First-principles data

Sr2B2O5 (P21/c) / r2SCAN meta-GGA / average second-order on-site IFC of Sr atoms 127 N/m / average second-order on-site IFC of B atoms 619 N/m / average second-order on-site IFC of O atoms 328 N/m